Computed values

- free-standing (001) slab of tetragonal (P42/nmc) Hf<sub>0.5</sub>Zr<sub>0.5</sub>O<sub>2</sub> with 6 cation layers, planes indexed in a 3.6 × 3.6 × 5.2 Å lattice, alternating hafnium and zirconium planes, NH replacing oxygen at 1 site(s) per 26 Å² on each face: one-shot HSE06 on r2SCAN+rVV10 orbitals and geometries (remark: not checked against measurements; sensitive to the arrangement of H) ΔIP vs. bare film (bulk VBM reference, mean of both surfaces) -0.99 eV
- Si-doped m-ZrO<sub>2</sub> (P21/c), 6.25 cat% Si, epitaxial constraint: polar phase (001), biaxial strain -2%, orientation of lowest energy for this phase, 1 SQS, Zr<sub>30</sub>Si<sub>2</sub>O<sub>64</sub>: r2SCAN+rVV10 (remark: not checked against measurements; the monoclinic phase is strongly distorted) relative energy with respect to the ferroelectric Pca2_1 film -26.1 meV per formula unit
- non-crystalline HfO<sub>2</sub> with 6.7 surface OH groups per square nanometer, reaction Hf(NMe2)4 → HfC8H24N4(H)* (in which the surface's O-H bond parts, with what it took from the surface in brackets; Hf(NMe2)4 = tetrakis(dimethylamido)hafnium) at a full inhibitor layer of trichloro(propyl)silane (bound by Si(nPr)Cl3 + H* → SiC3H7Cl2* + HCl; 2.5 per nm²), less one molecule per cell,, in-plane cell area 1.19 nm²: optB88-vdW//r2SCAN+rVV10 (remark: not checked against measurements; a product has no bond to the surface, and might desorb; one patch of a glass that a learned potential made) adsorbed-product state energy with respect to the isolated reactants -1.40 eV
- anatase TiO2 with 1 Ba for Ti and 1 O vacancy in 8 formula units, lowest arrangement found, stress-free, space group Cm, the ideal anatase cell's axes a ≤ b: PBEsol on r2SCAN+rVV10 geometries (remark: this method missed its lab check; the anatase cell is probably only metastable; the anatase cell is partly reconstructed; functionals give different space groups) clamped-ion permittivity ε<sub>∞</sub>,a 6.13, optical dielectric constant along the b axis 5.24, ε<sub>∞</sub> along c 5.37
- rutile cell of 8 TiO<sub>2</sub> formula units in which tin replaces 7 of the titanium atoms, one quasi-random cell, stress-free, space group Immm, the ideal rutile cell's axes a ≤ b: PBEsol on r2SCAN+rVV10 geometries (remark: not checked against measurements) average tin Born charge along a 4.22 e, mean Born effective charge Z*<sub>bb</sub> of Sn 4.22 e, mean tin Born dynamical charge along c 4.66 e, average titanium Born charge along a 5.56 e, mean Born effective charge Z*<sub>bb</sub> of Ti 5.56 e, mean titanium Born dynamical charge along c 6.53 e
- InGaZnO<sub>4</sub> in a low-density amorphous state at 5.53 g/cm³, In atom (neighbours O at 2.15, 2.18, 2.20, 2.23 and 2.33 Å; H at 1.84 Å; nearest metal In at 3.15 Å; 1.84 Å from the defect) at interstitial H (charge -1; as H on metal; nearest metals In at 1.8 Å, In at 2.3 Å, Ga at 3.2 Å, Zn at 3.5 Å and Ga at 3.5 Å): LAK on r2SCAN geometries (remark: such values missed their lab check, which had only other elements; a learned potential made the glass; usually not the lowest form at this charge) ¹¹⁵In quadrupolar coupling constant C_Q -131 MHz, η (EFG) 0.44
- wurtzite AlN [P63mc], As on N's site, charge +1, spin 1/2, about C3v symmetry, nucleus: N with 4 Al at 1.85 to 1.90 Å, 3.1 Å from the atom with the most spin, mean of 3 alike: HSE06 isotropic part of the nitrogen-14 hyperfine tensor 8.37 MHz, ¹⁴N anisotropic hyperfine constant b (A∥ = a + 2b) 3.61 MHz, ¹⁴N nuclear quadrupole coupling constant 0.26 MHz, quadrupole asymmetry parameter 0.49, ∫(ρ↑ − ρ↓) dV over the atom's Voronoi cell 0.067 electrons, s-projected spin magnetization within the atom's PAW sphere 0.004 electrons
- Mo(111) with adsorbed SiI<sub>2</sub>: RPBE//rev-vdW-DF2 (remark: the same calculation in rev-vdW-DF2 missed its lab check on binding energies) G<sub>ads</sub> (harmonic), 10 Pa, 200 °C -1.76 eV, G<sub>ads</sub> (harmonic), 10 Pa, 300 °C -1.50 eV, G<sub>ads</sub> (harmonic), 10 Pa, 400 °C -1.23 eV
- Pca21-phase HfO<sub>2</sub> with Ce on 12.5% of cation sites, the Ce dopants taking adjacent cation planes normal to the polar phase's c axis in succession, variable-cell relaxation to zero stress, Hf<sub>28</sub>Ce<sub>4</sub>O<sub>64</sub> supercell: LDA (remark: not checked against measurements) bulk modulus (Voigt–Reuss–Hill average) 233 GPa, shear modulus (Voigt–Reuss–Hill average) 108 GPa
- gaseous SiH2FCl, name: chlorofluorosilane: ωB97M-V//ωB97X-D3(BJ) energy of the relaxed cation relative to the cation at the neutral geometry -0.29 eV
- Ru [P6<sub>3</sub>/mmc], Li replacing Ru at the I<sub>2</sub> fault, (0001) plane,: r2SCAN (remark: this method missed its lab check; the reference site may not be converged) Δγ per 1% of sites (dilute random solution estimate) -18.8 mJ/m²
- third transition state in the aqueous cleavage of the Si-Si bond of SiH2(OH)-SiH3 (a cluster model of silicon) by HF2⁻, 3 further explicit waters, etchant at 1 mol/L, associative path; at this point: H transfer: ωB97M-V/SMD//B3LYP-D4 partial charge on the central Si from IAO population analysis 1.44 e, IAO-derived partial atomic charge on the Si being displaced -0.17 e
- an isolated pair of neutral Cl and Zr atoms, lowest electronic state found, head-on collision, by centre-of-mass energy: scalar-relativistic LDA (remark: not checked against measurements) distance of closest approach r<sub>0</sub> at E = 1 eV 1.676 Å, distance of closest approach r<sub>0</sub> at E = 3 eV 1.626 Å, distance of closest approach r<sub>0</sub> at E = 10 eV 1.499 Å, distance of closest approach r<sub>0</sub> at E = 30 eV 1.308 Å, distance of closest approach r<sub>0</sub> at E = 100 eV 1.038 Å, distance of closest approach r<sub>0</sub> at E = 300 eV 0.791 Å
- Fe + Co system (two neutral atoms in free space), positive sign corresponds to δ+ on Co, lowest electronic state obtained: scalar-relativistic r2SCAN dipole at 0.6 Å internuclear separation -0.21 D, dipole at 0.7 Å internuclear separation -0.82 D, dipole at 0.8 Å internuclear separation -0.47 D, dipole at 0.9 Å internuclear separation -0.79 D, dipole at 1 Å internuclear separation -0.04 D, dipole at 1.1 Å internuclear separation -0.05 D
- dissociation of adsorbed CH<sub>3</sub>OH into adsorbed CH<sub>3</sub>O and H on CH<sub>2</sub>CHCH<sub>2</sub>-precovered Rh(111) (3.0 CH<sub>2</sub>CHCH<sub>2</sub> per nm²), slab cell with a surface area of 1.01 nm²: rev-vdW-DF2 (remark: this method missed its lab check on clean surfaces' barriers; any barrier to entering the layer is left out) E<sub>TS</sub> − E(gas-phase reactant) 0.16 eV
- WO* → W* + O* on Si-terminated tetragonal WSi<sub>2</sub>(112): r2SCAN+rVV10//rev-vdW-DF2 (remark: the same calculation in rev-vdW-DF2 missed its lab check; the saddle has no imaginary mode on a rigid slab; a much lower path may exist) activation barrier relative to the adsorbed reactant 1.69 eV
- Cl/Ag(111) (single adatom): r2SCAN+rVV10 (remark: not checked against measurements) adsorption energy relative to the free atom (negative = bound) -3.285 eV
- interstitial O at the metastable form of the coincidence interface of IrAl(110) with O-terminated α-quartz SiO2(0001), 1 solute per 1.27 nm², 10:6 surface unit cell match, twist angle 0°, SiO<sub>2</sub> strain 1.4% and -0.6%: PBEsol (remark: not checked against measurements; an idealized interface, with no sites tried inside the SiO2; the partner has distorted; the clean interface may be only metastable) interstitial segregation energy from bulk IrAl at the lowest-energy segregation site (negative if exothermic) -3.66 eV
- Sb on Ge's site in free-standing monolayer GeSe (puckered): HSE06 stable charge state, max. 1 e, lower end of the range of stable charges -1 e
- decomposition of chemisorbed or physisorbed HCHO to surface-bound CH<sub>2</sub> and O on Al/Ni-terminated NiAl(110): harmonic transition-state theory on r2SCAN+rVV10//rev-vdW-DF2 (remark: the same calculation in rev-vdW-DF2 missed its lab check on barriers) log10 of the forward rate constant in s⁻¹ at 200 °C 6.9, log10 of the forward rate constant in s⁻¹ at 300 °C 8.1, log10 of the forward rate constant in s⁻¹ at 400 °C 8.9, lg(k<sub>rev</sub>/s⁻¹) at 300 °C, site-normalised, unit coverages 1.8, log10 of the reactive sticking coefficient at 300 °C 0.0
- formation of adsorbed cyclopentadiene and H* from cyclo[CH<sub>2</sub>CH<sub>2</sub>CHCHCH]* on Pt(111): r2SCAN+rVV10//rev-vdW-DF2 (remark: the same calculation in rev-vdW-DF2 missed its lab check) activation barrier relative to the adsorbed reactant 0.66 eV
- 12-formula-unit anatase TiO<sub>2</sub> cell containing 2 Bi_Ti and 1 oxygen vacancy (V_O), most stable arrangement identified, P1 cell fully relaxed at 0 GPa, ideal anatase axis convention with a ≤ b: LDA (remark: the same calculation in PBEsol on the r2SCAN+rVV10 structure missed its lab check; the anatase cell is partly reconstructed) clamped-ion permittivity ε<sub>∞</sub>,a 6.26, optical dielectric constant along the b axis 6.35, ε<sub>∞</sub> along c 5.93
- bilayer BN (0° twist, sliding from Ab Bc to Ab Ca), in-plane lattice strained +1% along both axes, site letters run upward, cations lowercase and anions uppercase: HSE06-D3(BJ) on r2SCAN+rVV10 geometries (remark: not checked against measurements) change in electrostatic potential difference across the slab (vacuum above minus vacuum below) -229.7 mV, 2D ferroelectric polarization (half the magnitude of the out-of-plane dipole change per area on switching) 1.017 pC/m
- adsorbed NH<sub>2</sub> on an unsupported MoS<sub>2</sub> monolayer, intact molecule, surface coverage 0.72 nm^-2: r2SCAN+rVV10 (remark: not checked against measurements) energy of adsorption, negative when adsorption is favorable -0.18 eV
- gaseous CCl2I2, name: dichlorodiiodomethane: ωB97X-D3(BJ) Hirshfeld charge on C -0.05 e, Hirshfeld charge on each Cl atom -0.01 e, Hirshfeld charge on each I atom 0.04 e
- β-Si<sub>3</sub>N<sub>4</sub> [P6<sub>3</sub>/m], Al<sub>Si</sub>-O<sub>i</sub> complex, lowest-energy configuration for each charge state: DD-r2SCAN (remark: not checked against measurements) relaxation volume ΔV<sub>rel</sub> of the +1 charge state, Fermi energy at the valence band edge 7.4 Å³, relaxation volume in charge state +1 with the Fermi level at the conduction band minimum 9.7 Å³
- elementary step Al(C<sub>2</sub>H<sub>5</sub>)<sub>3</sub>* → Al(C<sub>2</sub>H<sub>5</sub>)<sub>2</sub>* + C<sub>2</sub>H<sub>5</sub>* over the Al termination of θ-CuAl<sub>2</sub>(001) in the presence of 2.2 preadsorbed acac ligands per nm², 1.83 nm² cell, acac: acetylacetonate: r2SCAN+rVV10//rev-vdW-DF2 (remark: the same calculation in rev-vdW-DF2 missed its lab check on clean surfaces' barriers; the layer has a lower arrangement that the search missed; the surface itself rearranges; the layer rearranges into a higher form than its reference, and a lower one may exist; only an estimate, as no saddle converged) E<sub>TS</sub> − E(gas-phase reactant) -0.47 eV
- (2×1)-reconstructed Si(100) surface with each dimer atom capped by one H, Si atom (bonded to 3 H) of intact adsorbed SiH2, areal coverage of 0.85 per square nanometer: PBEsol ΔSCF on r2SCAN+rVV10 geometries (remark: not checked against measurements; at best metastable, as a reacted form is lower) Si 2p3/2 chemical shift referenced to the silicon atom bonded to 2 H in the free SiH<sub>2</sub> molecule -4.15 eV
- organosilicate glass (SiCOH) with two methyl groups to three Si (modelled as Si27C18O45H54), reaction Si-CH3 + HCl → Si-Cl + CH4 of one molecule with one Si-CH3 bond, at one 1.84 Å bond picked as typical, with the attacked Si bonded to 3 O and 1 C, and the leaving C to 3 H and 1 Si at angles of 111°, 111° and 111° to the bond: PBE0-D3(BJ) on r2SCAN+rVV10 geometries (remark: barely checked against measurements; the glass is a bond-switching model; probably about 0.2 eV too low, to judge by coupled cluster on molecules) TS energy (relative to the isolated molecule and bare glass) 1.78 eV, ΔE‡ relative to the molecule's lowest minimum beside the bond 1.99 eV
- wurtzite AlN with Ca on 16.7% of the cation sites and Hf on 16.7% of the cation sites, (0001) film at -1% biaxial strain, one quasi-random Al32Ca8Hf8N48 cell: r2SCAN+rVV10 crystal volume per cation-sublattice site 23.97 Å³, ratio of the c to the a lattice parameter 1.590, average internal cell parameter u, in units of c 0.3853, average in-plane normal stress, (σ<sub>1</sub> + σ<sub>2</sub>)/2, tension positive -2.9 GPa
- amorphous InZnO_x (In/Zn = 1/1), In atom (bonded to 6 O; 3.89 Å from the defect) at an O vacancy (charge 0; the missing O was bonded to 1 In and 3 Zn; nearest metals In at 1.7 Å, Zn at 1.7 Å, Zn at 1.7 Å, Zn at 2.6 Å and Zn at 3.3 Å): HSE06 on r2SCAN geometries (remark: such values missed their lab check, which had only other elements; a learned potential made the glass) ¹¹⁵In quadrupolar coupling constant C_Q -172 MHz
- a stack of α-In2Se3 (fourfold side up), α-In2Se3 (fourfold side down) and α-In2Se3 (fourfold side down) (bottom to top) in AcBbA BaAcB AbBcA stacking, sites lettered from the bottom, anions in capitals: rev-vdW-DF2 with spin-orbit coupling (remark: not checked against measurements; rough, as the gap is nearly or fully closed) wavefunction weight on layer 2 from the bottom at the conduction band edge E<sub>c</sub> 4 %, wavefunction weight on layer 3 from the bottom at the conduction band edge E<sub>c</sub> 92 %